Simulation summary

Calculations on the (11-20) surface of TaCrGaC (space group P-3m1) (7.5 Å film) with DFT-r2SCAN (remark: doubtful) yield a density of states N(E) averaged over approximately EF ± 0.2 eV of 0.543 states/eV per atom.
Calculations on orthorhombic Ca2Hf3ZrIr4 intermetallic (space group C222, orthorhombic) with DFT-PBEsol yield a volume of 21.6 Å^3/atom.
Calculations on the (100) surface of ZrPt2Si2 (space group P4/nmm) (5.8 Å film) with DFT-HSE06 (remark: doubtful: it includes the strain energy of another functional's geometry) yield an E_surf of 1.95 J m⁻².
With vdW-DF2, we obtain for the point defect Os_{Fe} in B2 FeSi (12.5% Os) a density of states N(E) averaged over approximately EF ± 0.4 eV of 0.414 states/eV per atom.
With DFT (LDA), we obtain for the point defect Br_{O} (4-fold site) in M-NbO4Y (1 in 16) a net μ_spin per cell of 1 Bohr magnetons and a largest local spin magnetic moment μ_spin of 0.507 Bohr magnetons.
With HSE12, we obtain for the (0001) surface of rhombohedral magnesium manganese fluoride (MgMn2F6) (space group R-3, rhombohedral) (5.1 Å film) a VBM depth below vacuum of 8.43 eV.
Calculations on tetragonal barium nickel oxide (Ba2NiO4) (space group I4/mmm, tetragonal) with DFT-r2SCAN yield a formation enthalpy of -2.08 eV atom⁻¹.
With r2SCAN+rVV10, we obtain for the point defect V_{Rh}^× in tetragonal AsMnORh (space group P4/nmm, tetragonal) (32-atom cell) a density of states N(E) averaged over approximately EF ± 0.4 eV of 0.273 states/eV per atom, a net μ_spin per cell of 0.000 Bohr magnetons and a largest local spin magnetic moment μ_spin of 4.072 Bohr magnetons.
Calculations on Rh2Pd3 (space group R-3m) with DFT-PBEsol yield a C33 of 390.6 GPa, a C44 of 77.40 GPa, a polycrystalline Poisson's ratio ν (Hill average) of 0.332, an aggregate compressional wave velocity VP of 5.362 km/s, a shear sound speed (polycrystalline) of 2.692 km/s and a θD^el of 371.9 K.
With DFT-HSE06, we obtain for rhombohedral Al3In2P3Sb2 (space group R3m, rhombohedral) (remark: doubtful: the gap is so narrow that the bands may be inverted) a me* of 0.13 m_0.
Calculations on the point defect V_{Ge}^× (next to 1 Ge, 2 Rh and 2 Ru) in tetragonal lanthanum ruthenium rhodium germanide (La2Ru3RhGe4) (space group P-4m2, tetragonal) (30-atom cell) with DFT-PBEsol yield a density of states N(E) averaged over approximately EF ± 0.4 eV of 0.596 states/eV per atom.
With DD-RSH-CAM, we obtain for the point defect Rh_{Ni} in rhombohedral nickel oxide (NiO) (space group R-3m, rhombohedral) (1 in 14) a computed HOMO-LUMO energy gap ΔEHL of 1.478 eV, a net μ_spin per cell of 1 Bohr magnetons and a largest local spin magnetic moment μ_spin of 1.761 Bohr magnetons.
With HSE12s, we obtain for orthorhombic titanium niobium germanide (TiNb5Ge2) (space group Amm2, orthorhombic) a computed band-gap energy of 0.00 eV.
With DFT-HSE06, we obtain for the point defect V_{Rh}^× in cubic ScHfIrRh intermetallic (space group F-43m, cubic) (32-atom cell, from the pure elements) (remark: doubtful: it includes the strain energy of another functional's geometry) a formation energy E_f of 1.49 eV.
With DFT-r2SCAN, we obtain for Zr2GaC (space group P63/mmc) a density of states N(E) averaged over approximately EF ± 0.2 eV of 0.313 states/eV per atom.
With DFT-PBEsol, we obtain for the (1 1 0) surface of cubic Li2CdTl intermetallic (space group F-43m, cubic) (4.8 Å film) a density of states N(E) averaged over approximately EF ± 0.2 eV of 0.375 states/eV per atom.
Calculations on Co substituting for Nb in NbS (space group P-3m1) (1 in 18) with DFT-r2SCAN yield a density of states N(E) averaged over approximately EF ± 0.4 eV of 0.571 states/eV per atom.
Calculations on monoclinic indium gallium aluminum telluride (InGaAlTe3) (space group Cm, monoclinic) with r2SCAN+D4 yield a computed band-gap energy of 1.49 eV.
With optB88-vdW, we obtain for the point defect Bi_{Ca} in tetragonal CaCsF2H (space group P4/mmm, tetragonal) (1 in 6) a net μ_spin per cell of 1 Bohr magnetons and a largest local spin magnetic moment μ_spin of 0.530 Bohr magnetons.
With DFT-r2SCAN, we obtain for the (0 1 0) surface of monoclinic yttrium molybdenum nitride (YMoN3) (space group P2_1/m, monoclinic) (5.4 Å film) a VBM depth below vacuum of 4.23 eV.
Calculations on the (1 0 0) surface of orthorhombic Mg3Ag3Zn2 intermetallic (space group Immm, orthorhombic) (6.7 Å film) with DFT-HSE06 (remark: doubtful: it includes the strain energy of another functional's geometry) yield an E_surf of 0.97 J m⁻².
With HSE06+D3(BJ), we obtain for trigonal ordered HfS0.75Se1.25 (space group P3m1, trigonal) a computed max. energy gap near EF of 1.074 eV and a computed HOMO-LUMO energy gap ΔEHL of 1.074 eV.
With DFT-PBEsol, we obtain for tetragonal Ta2WCu intermetallic (space group P4/mmm, tetragonal) a θD^el of 282.4 K.
Calculations on the point defect Zn_{Ag} in hexagonal PdAg3 intermetallic (space group P6_3/mmc, hexagonal) (1 in 18) with r2SCAN+SOC (remark: doubtful: it includes the strain energy of another functional's geometry) yield an energy of substitution of -0.52 eV.
With DFT-HSE06, we obtain for orthorhombic GeHfO8Sn2 (space group Cmmm, orthorhombic) a computed direct gap Eg,dir of 3.713 eV and a harmonic average of the effective mass of holes over crystal directions of 1.605 m_0.
With rMS-RPBEl, we obtain for the point defect Si_{Mn}^× in tetragonal yttrium manganese vanadium silicide (YMnVSi2) (space group I-4m2, tetragonal) (25-atom cell, from the pure elements) (remark: doubtful: it includes the strain energy of another functional's geometry) a formation energy E_f of 0.75 eV.
With DFT-HSE06, we obtain for the (1 1 0) tetragonal NSZr4 surface (space group I4_1md, tetragonal) (8.4 Å film) (remark: doubtful: it includes the strain energy of another functional's geometry) an E_surf of 1.95 J m⁻².
With DFT-HSE06, we obtain for the point defect Ga_{In} in rhombohedral scandium indium manganese oxide (ScInMn2O6) (space group R3, rhombohedral) (1 in 4) a computed HOMO-LUMO energy gap ΔEHL of 1.019 eV, a net μ_spin per cell of 32 Bohr magnetons and a largest local spin magnetic moment μ_spin of 4.416 Bohr magnetons.
With vdW-DF-C09, we obtain for the (1 1 0) surface of tetragonal PtIn5 intermetallic (space group I4/mcm, tetragonal) (3.5 Å film) a density of states N(E) averaged over approximately EF ± 0.2 eV of 0.587 states/eV per atom.
Calculations on the (001) surface of TlZnCl3 (space group C2/m) (4.9 Å film) with HSE12 yield a computed direct gap Eg,dir of 5.734 eV.
Calculations on the (1 0 1) surface of tetragonal CaAg4Zn2 intermetallic (space group I4/mmm, tetragonal) (12.5 Å film) with mTASK (remark: doubtful) yield a WF of 3.60 eV.
Calculations on monoclinic nickel tin telluride (NiSnTe4) (space group P2/m, monoclinic) with DFT-HSE06 yield a density of states N(E) averaged over approximately EF ± 0.4 eV of 0.412 states/eV per atom.